Computed values

According to one-shot HSE06 on r²SCAN+rVV10 orbitals and geometries, a free-standing (101) film of 6 cation layers cut from tetragonal (P42/nmc) Hf0.5Zr0.5O2 (indexed on a 3.6 × 3.6 × 5.2 Å cell, Hf and Zr in alternate planes, bare, doped with 1 Mg for Hf and 1 O vacancy per 45 Å² cell, dopants in the second cation layer) (remark: the same calculation in r2SCAN+rVV10 missed its lab check; the doped film is only metastable; includes the doped film's leaving its phase with the dopants in the middle) has a segregation energy from the film center, negative if favorable of 0.038 eV per Mg.